Simulation summary

We ran HSE06 on Mg4Pb (space group P-3m1) (remark: doubtful: it includes the strain energy of another functional's geometry) and found that its energy of formation is 0.00 eV/atom. We ran HSE06 on K₂AuCuTe₂ (space group C2/m) and found that its energy of formation is -0.74 eV/atom. We ran r2SCAN on Sc₂SnTeSe₄ (space group P1) and found that its energy of formation is -1.07 eV/atom. We ran r2SCAN on Fe₂Co₂Pd₃ (space group R3m) and found that its energy of formation is -0.02 eV/atom. We ran PBEsol on Mg₂GeO₄ (space group I4/mmm) and found that its energy of formation is -2.05 eV/atom. When SnTiO3 (space group R-3c) is calculated with SevenNet-l3i5 (machine-learned potential), the energy of formation is -2.19 eV/atom. When Pb2Sn2STe3 (space group P4mm) is calculated with r2SCAN, the energy of formation is -0.37 eV/atom. When TaMn2S6 (space group C2/m) (spins ferromagnetic) is calculated with vdW-DF-cx (remark: doubtful: it includes the strain energy of another functional's geometry), the energy of formation is -1.03 eV/atom. We ran HSE06 on Co3Pt5 (space group Pmm2) (remark: doubtful: the cell isn't fully relaxed) and found that its energy of formation is -0.27 eV/atom. We ran rev-vdW-DF2 on ordered In₀.₅Ga₀.₅Se (space group P3m1) and found that its energy of formation is -0.50 eV/atom. We ran PET-OMat-S (machine-learned potential) on SnSSe (space group Pm) (remark: doubtful: it includes the strain energy of another functional's geometry) and found that its energy of formation is -0.34 eV/atom. When Al₃B₃Sb₄As₂ (space group P3m1) is calculated with PET-OMAD-S (machine-learned potential), the energy of formation is 0.22 eV/atom.